Computed values

We ran r2SCAN on a (021) slab of Cs3Au3Bi2 in No. 64 (remark: may be polar) and found that its E_surf is 0.3 J/m^2.
We ran r2SCAN on the (10-12) surface of Ta5CN4 in P-6m2 and found that its E_surf is 3.0 J/m^2.
We ran r2SCAN on MgCo2S4 in No. 227 and found that its formation energy from the elements is -0.8 eV atom⁻¹.
When Fe2MoO6 in No. 14 is calculated with r2SCAN+U, the compression modulus is 116 GPa.
We ran PBEsol+DMFT at 600 K with a fixed double counting, paramagnetic on MnFe3B2 in Amm2 and found that its DMFT gap in the paramagnetic phase is 0.0 eV, its DMFT instantaneous local magnetic moment is 2.42 μ_B and its long-time local moment from DMFT is 1.93 μ_B.
We ran r2SCAN on SrCaSn in No. 62 and found that its formation energy from the elements is -0.8 eV atom⁻¹.
We ran r2SCAN+rVV10 on SnW2Se6 in C2/m and found that its ρ is 7.65 g/cc, its energy relative to the most stable decomposition products is 108 meV atom⁻¹, its crystal binding energy relative to isolated atoms is 4.50 eV atom⁻¹ and its density of states at the Fermi level is 0.29 per eV per atom.
When BaSb2Te4 in No. 166 is calculated with HSEsol, the formation energy from the elements is -0.6 eV atom⁻¹.
We ran r2SCAN+rVV10 on V2MoS6 in No. 156 and found that its ρ is 4.06 g/cc, its energy relative to the most stable decomposition products is 9 meV atom⁻¹, its crystal binding energy relative to isolated atoms is 4.85 eV atom⁻¹ and its density of states at the Fermi level is 0.12 per eV per atom.
When ScTi3Mn8 in No. 160 is calculated with PBEsol, the compression modulus is 215 GPa.
When Sc2CSe in No. 166 is calculated with r2SCAN, the modulus of rigidity is 87 GPa and the Young's modulus is 211 GPa.
When BaInAlSi in No. 139 is calculated with r2SCAN, the magnetic moment is 0.0 μB/atom.
We ran r2SCAN0 on Na5LaO4 in No. 59 and found that its computed band gap is 4.4 eV.
We ran r2SCAN+rVV10 on Ga(CO3)F in No. 13 and found that its ρ is 4.24 g/cc, its energy relative to the most stable decomposition products is -12 meV atom⁻¹ and its crystal binding energy relative to isolated atoms is 5.32 eV atom⁻¹.
When HgNbSe3 in No. 129 is calculated with r2SCAN+rVV10, the ρ is 7.23 g/cc, the energy relative to the most stable decomposition products is 277 meV atom⁻¹, the crystal binding energy relative to isolated atoms is 3.55 eV atom⁻¹ and the density of states at the Fermi level is 0.35 per eV per atom.
We ran r2SCAN+U on CuMn(CO3)2 in No. 14 (remark: the magnetic order is undecided) and found that its largest local moment is 4.27 μ_B, its saturation magnetisation μ_0M_s is 0.00 T and its magnetic energy difference ΔE = E_other − EFM (lowest-energy other order) is -15 meV per magnetic atom.
When MnNiAl in I4mm is calculated with r2SCAN, by a search for non-collinear orders, the net magnetic moment (non-collinear calculation) is 0.00 μB per formula unit.
We ran r2SCAN on In2IrO5 in P-1 (no spin) and found that its formation energy from the elements is -1.3 eV atom⁻¹.
We ran r2SCAN on CsICl2 in No. 166 and found that its compression modulus is 12 GPa.
When Zn2O in R-3m is calculated with r2SCAN, the formation energy from the elements is -0.8 eV atom⁻¹.
When a (101) slab of Cu3ZnTe4 in No. 121 is calculated with r2SCAN+rVV10, the E_surf is 0.5 J/m^2.
We ran r2SCAN+U on Au5VO4 in No. 82 and found that its average volume per atom is 16 A^3/atom.
We ran r2SCAN+rVV10 on NaLiMg3S4 in No. 156 and found that its ρ is 2.06 g/cc, its energy relative to the most stable decomposition products is 35 meV atom⁻¹ and its crystal binding energy relative to isolated atoms is 3.85 eV atom⁻¹.
We ran r2SCAN on a (01-12) slab of Ta3B in No. 167 and found that its E_surf is 2.7 J/m^2.
We ran r2SCAN+rVV10 on Na3SbTeSe3 in No. 160 and found that its compression modulus is 22 GPa.
When Y2PtZrO6 in No. 8 is calculated with r2SCAN, the modulus of rigidity is 64 GPa and the Young's modulus is 171 GPa.
When MgHfZn2 in No. 139 is calculated with PBEsol, the ρ is 8.14 g/cc and the density of states at the Fermi level is 0.36 per eV per atom.
We ran r2SCAN on U4Co4GaAl in No. 10 and found that its computed band gap is 0.0 eV.
We ran r2SCAN+U+rVV10 on Mn2WO7 in No. 14 and found that its average volume per atom is 10 A^3/atom.
When Na2Mn(SO4)2·2H2O in P21/c is calculated with r2SCAN+U, the modulus of rigidity is 22 GPa and the Young's modulus is 56 GPa.
We ran a fit to the RPA's screening (on r2SCAN's bands) on LaF3 in Pm-3n and found that its inverse range of the dielectric screening is 1.52 Å⁻¹.
We ran r2SCAN linear response, Monte Carlo on CoNi3 in Pmma (transition: Curie) and found that its linear-response Curie temperature TC is 1382 K. Experimentally, Ni0.75Co0.25 (alloy, Fm-3m) has a Curie temperature of 621 °C (quenched, on heating, internal friction dip).